DFT results

| formula | functional | remark | result |
|---|---|---|---|
| rhombohedral Al2O3(0001)/Ni(111) stack | r²SCAN+rVV10 | an idealized interface; this method failed its lab check | inverse interface capacitance (electronic response only) -2.5 m²/F; EOT increase with ions held fixed -0.8 Å |
| SrZrN2(10-14)/CuAlS2(101) stack | r²SCAN+rVV10 | - | ideal work of separation 0.97 J m-2; shortest distance across the interface 1.84 Å; interface dipole potential step ΔV -1.94 eV |
| Ti2AlC(0001)/FeGa3(111) stack | r²SCAN+rVV10 | this method failed a lab check: work of separation | ideal work of separation 3.94 J m-2 |
| a-ZrO2–largely disordered AlNi interface, with 7 interfacial O atoms per nm² | r²SCAN with HSE06 band edges | a learned potential made the glass; doubtful | Schottky barrier height for holes 4.014 eV |
| TiSe2 contact to 1L ZrSe2 | r²SCAN+rVV10 | - | unrelaxed work of separation W_sep 0.253 J m-2; interfacial spacing 3.366 Å; work function Φ of the contact 5.506 eV; change in vacuum level upon adsorption of the 2D material -0.013 eV |
| SnS2/W0.25Mo0.75S2 bilayer | r²SCAN+rVV10 | - | interface binding energy 15.03 meV/Å²; interlayer spacing 3.392 Å; potential step due to the interface dipole -0.037 eV |
| NbAs(103)/SiTe2(10-10) stack | r²SCAN+rVV10 | - | ideal work of separation 0.75 J m-2; shortest distance across the interface 2.60 Å; interfacial contact potential 0.30 eV |
| Zn0.0625Mg0.9375S0.4375Te0.5625/ZnTe on ZnTe(001) | HSE06+SOC | - | barrier height for electrons going from the first layer to the second layer 0.016 eV; barrier height for holes going from the first layer to the second layer -0.849 eV; calculated band gap E_g of the first layer 2.823 eV; calculated band gap E_g of the second layer 1.989 eV |
| Na/β-Ga2O3(001) interface | r²SCAN with HSE06 band edges | this method failed its lab check | Schottky barrier height for electrons 0.94 eV; Schottky barrier height for holes 3.24 eV |
| Pt(001) on HfO2(101) (tetragonal zirconia structure) | r²SCAN+rVV10 | this method failed a lab check: a work of adhesion's change between two substrates | ideal work of separation 1.40 J m-2; metal–substrate work of adhesion W_a (not exceeding 2σ_metal) 1.40 J m-2; Young's contact angle 116 degrees |
| Nb on F-terminated diamond(001) | r²SCAN | - | energy per unit interface area -1.82 J m-2 |
| AlB2-type YSi2(11-20) deposited on AlAs(110) | r²SCAN+rVV10 with HSE06 band edges | this method failed a lab check: a barrier's change between two metals on one substrate | Schottky barrier height for electrons 0.72 eV; Schottky barrier height for holes 1.26 eV |